Calculations on CuSe$_{2}$(010) [Pnnm] deposited on CdSe(10-10) [P6$_{3}$mc] with r²SCAN+rVV10 with HSE06 band edges (remark: this method failed a lab check: a barrier's change between two metals on one substrate) yield a Φ$_{Bn}$ of 0.61 eV and a Φ$_{Bp}$ of 0.85 eV.
Calculations on the In$_{0.6875}$Ga$_{0.3125}$As/In$_{0.875}$Al$_{0.125}$As$_{0.6875}$P$_{0.3125}$ heterojunction on InP(001) with HSE06+SOC yield a ΔE$_{c}$ (In$_{0.875}$Al$_{0.125}$As$_{0.6875}$P$_{0.3125}$ relative to In$_{0.6875}$Ga$_{0.3125}$As) of 0.256 eV, a ΔE$_{v}$ (In$_{0.6875}$Ga$_{0.3125}$As relative to In$_{0.875}$Al$_{0.125}$As$_{0.6875}$P$_{0.3125}$) of 0.160 eV, a theoretical band gap of In$_{0.6875}$Ga$_{0.3125}$As of 0.477 eV and a theoretical band gap of In$_{0.875}$Al$_{0.125}$As$_{0.6875}$P$_{0.3125}$ of 0.894 eV.
Calculations on AlAs0.4375P0.5625/GaAs0.625P0.375 on AlAs0.4375P0.5625(001) with HSE06+SOC yield a ΔE$_{c}$ (GaAs$_{0.625}$P$_{0.375}$ relative to AlAs$_{0.4375}$P$_{0.5625}$) of 0.472 eV, a ΔE$_{v}$ (AlAs$_{0.4375}$P$_{0.5625}$ relative to GaAs$_{0.625}$P$_{0.375}$) of -0.698 eV, a theoretical band gap of AlAs$_{0.4375}$P$_{0.5625}$ of 2.062 eV and a theoretical band gap of GaAs$_{0.625}$P$_{0.375}$ of 1.836 eV.
With r²SCAN+rVV10, we obtain for P21/m V2O5(001) on P63/mmc MoS2(0001) an ideal work of separation (W$_{sep}$) of 0.21 J m⁻², a shortest interfacial contact distance of 2.83 Å and an interface dipole barrier of 1.72 eV.
Calculations on P4/nmm BaHfN2(001) on Fm-3m SrCl2(111) with r²SCAN+rVV10 yield an ideal work of separation (W$_{sep}$) of 0.35 J m⁻², a shortest interfacial contact distance of 3.17 Å and an interface dipole barrier of -0.47 eV.
With r²SCAN+rVV10 with HSE06 band edges, we obtain for Sr$_{2}$Ge(001) [Pnma] on top of WO$_{3}$(001) [P4/nmm] a ΔE$_{v}$ (Sr$_{2}$Ge relative to WO$_{3}$) of 2.07 eV and a ΔE$_{c}$ (Sr$_{2}$Ge relative to WO$_{3}$) of 1.19 eV.
Calculations on the In$_{0.5}$Ga$_{0.5}$P/Hg$_{0.4375}$Zn$_{0.5625}$S$_{0.9375}$Te$_{0.0625}$ heterojunction on Ge(110) with HSE06+SOC yield a ΔE$_{v}$ (In$_{0.5}$Ga$_{0.5}$P relative to Hg$_{0.4375}$Zn$_{0.5625}$S$_{0.9375}$Te$_{0.0625}$) of 0.360 eV, a theoretical band gap of In$_{0.5}$Ga$_{0.5}$P of 1.944 eV and a theoretical band gap of Hg$_{0.4375}$Zn$_{0.5625}$S$_{0.9375}$Te$_{0.0625}$ of 1.463 eV.
Calculations on the Zn(0001)/Na$_{2}$O(110) interface with r²SCAN+rVV10 with HSE06 band edges yield a Φ$_{Bn}$ of 0.52 eV.
With r²SCAN+rVV10 with HSE06 band edges, we obtain for SnS monolayer contacted by Ta(111) (remark: the sheet didn't stay whole; this method failed a lab check: a barrier's change between two contacts, against spectra) a Φ$_{Bn}$ of 0.976 eV and a Φ$_{Bp}$ of 1.161 eV.
Calculations on CoSi on Si(110), with segregated Li with r2SCAN yield an interface energy of 1.23 J m⁻².
With r²SCAN+rVV10, we obtain for Pnma SrGd2O4(100) on Pnma Ca3AsN(110) an ideal work of separation (W$_{sep}$) of 1.49 J m⁻², a shortest interfacial contact distance of 2.17 Å and an interface dipole barrier of -0.96 eV.
Calculations on H as an interstitial at the interface of TiC(111) on 4H-SiC(000-1) (3.05×10¹⁴ per cm²) with r2SCAN (remark: a lone dopant may differ; an idealized interface; this method failed its lab check on Si and Ge) yield an interstitial impurity energy in bulk 4H-SiC relative to the main interface site of 1.89 eV, an interfacial interstitial energy relative to the main interface site of 0.00 eV and an E(interstitial in TiC bulk) − E(main interface site) of -0.16 eV.